Ti5Si3 (space group I4/mcm), tin-on-silicon substitution (10-fold site), 1/12 substitution
functional: hybrid DFT (HSE06)
density of states within about 0.4 eV of the Fermi level: 0.749 states/eV per atom

anatase TiO2 (space group I41/amd), Lu substituting for Ti, 1 in 10
functional: DFT (PBEsol)
lattice constant a: 3.807 Å
lattice constant c: 9.702 Å
mean distance from the doped site to its 6 nearest neighbours: 2.138 Å
change in volume per atom: 3.598 %

Po (space group Pm-3m)
functional: r2SCAN+SOC
density of states within about 0.2 eV of the Fermi level: 0.582 states/eV per atom
mean Fermi velocity: 11.71 10⁵ m/s

LaNiBi (space group F-43m), neutral missing bismuth atom, 24 atoms per supercell, pure elements as reference
functional: DFT (r2SCAN)
formation energy: 3.57 eV

Sn2Ge2STe3 (space group Pm)
functional: DFT (r2SCAN)
calculated widest gap near the Fermi level: 0.613 eV
calculated gap between filled and empty levels: 0.613 eV

ScInAl2N4 (space group C2/m), (010) face, 4.6 Å thick film
functional: hybrid DFT (HSE06)
remark: doubtful: the run may have ended in a false, metastable or unconverged electronic or spin state
calculated band gap: 0.00 eV

TiMoSe4 (space group Cm), sheet, layer count 1
functional: r2SCAN+D3(BJ)
formation energy: -0.79 eV per atom

TaSn2S3Se3 (space group P3m1), neutral missing tantalum atom, 36 atoms per supercell, pure elements as reference
functional: PET-OMat-S (machine-learned potential)
remark: doubtful: it includes the strain energy of another functional's geometry
formation energy: 3.00 eV